crystal & space group & system & functional & remark & result \\
\hline
Y$_6$Ru$_4$ZnCd & P4/mmm, #123 & at 1 GPa & r2SCAN & - & average volume per atom 21 Å³ per atom \\
CrB-type VB & - & - & AM05 & - & near-Fermi-level density of states (DOS, window half-width ≈ 0.2 eV) 0.307 states/eV per atom; average Fermi velocity 4.023 10⁵ m/s \\
ZnAl$_2$GeO$_6$ & P-3m1, #164 & - & rev-vdW-DF2 & - & average volume per atom 11 Å³ per atom \\
Ba3ScMn2O9 & P-3m1 & - & PBEsol & - & average volume per atom 12 Å³ per atom \\
Na$_2$SiSe$_3$ & Cmc2$_1$, #36 & +1% biaxial strain in the (001) plane & r2SCAN & - & theoretical direct band gap 2.862 eV \\
NbFe$_2$Ni$_5$ & I4/mmm, #139 & on the lattice of CrFe2Ni5 & PET-OMat-S (machine-learned potential) & - & modulus of rigidity (Hill average) 91.40 GPa; E$_{Hill}$ 240.3 GPa; elastic stiffness coefficient c$_{11}$ 364.6 GPa; elastic stiffness coefficient c$_{12}$ 105.7 GPa; elastic stiffness coefficient c$_{13}$ 175.8 GPa; elastic stiffness coefficient c$_{33}$ 300.9 GPa \\
Nb$_3$Ru$_4$In & R-3m, #166 & - & r2SCAN+D3(BJ)-ATM & - & enthalpy of formation -0.3 eV per atom \\
PdNiPtSi$_2$ & Pmc2$_1$, #26 & +1.2% biaxial strain in the (100) plane & HSE12s+SOC & - & theoretical energy gap 0.0 eV \\
PdPt2Si4 & R-3m & on the lattice of PdNi2Si4 & r2SCAN & - & near-Fermi-level density of states (DOS, window half-width ≈ 0.2 eV) 0.245 states/eV per atom \\
Y$_5$NiSe$_4$ & I4/m, #87 & +2.4% biaxial strain in the (001) plane & r2SCAN & - & near-Fermi-level density of states (DOS, window half-width ≈ 0.2 eV) 0.720 states/eV per atom; strain energy 12.91 meV atom⁻¹; average in-plane stress (tensile positive) 3.265 GPa \\
Nb6NiAg & Pm-3 & - & SevenNet-l3i5 (machine-learned potential) & without LO-TO splitting & ω$_{max}$(Γ) 252 cm⁻¹ \\
Hg$_3$HfSe$_2$Br$_6$ & P2$_1$/c, #14 & - & PBEsol & - & harmonic mean of the directional hole effective masses 1.187 m0 \\
Fe$_2$CoMn$_3$ & P2/m, #10 & at 8 GPa & HSE12s & - & magnetization M 0.0 μB per atom \\
NbIr$_2$Co & Amm2, #38 & - & PET-OMat-S (machine-learned potential) & - & average volume per atom 14 Å³ per atom \\
Y$_2$S$_2$Te & P-3m1, #164 & - & r2SCANh & - & theoretical direct band gap 2.964 eV \\
Ga$_7$P$_5$As$_2$ & I-4m2, #119 & - & r2SCAN & - & average volume per atom 21 Å³ per atom \\
Hf$_2$PtNiSi$_2$ & R3m, #160 & - & r2SCAN & doubtful & electron band mass 1.02 m0 \\
RhAl$_5$ & P4/mmm, #123 & - & PET-OMat-S (machine-learned potential) & - & K$_0$ 93 GPa \\
ZrTi5C4 & P3m1 & - & r2SCAN+D3(BJ)-ATM & - & enthalpy of formation -0.8 eV per atom \\
Cd5HgS3Se3 & P3m1 & - & rev-vdW-DF2 & - & enthalpy of formation -0.6 eV per atom \\
Co3Ag2Cu2 & Cm & at 10 GPa & MVS & - & magnetization M 0.8 μB per atom \\
MoCo4Pt & F-43m & +2% biaxial strain in the (001) plane & MACE-MPA-0 (machine-learned potential) & - & average volume per atom 12 Å³ per atom \\
ZrHf$_3$N$_4$ & Cmmm, #65 & on the lattice of ZrTi3N4 & PBEsol & - & near-Fermi-level density of states (DOS, window half-width ≈ 0.2 eV) 0.252 states/eV per atom \\
C$_{10}$H$_{10}$Cl$_4$N$_2$Zn & P2$_1$/c, #14 & - & rVV10 & - & enthalpy of formation -0.4 eV per atom \\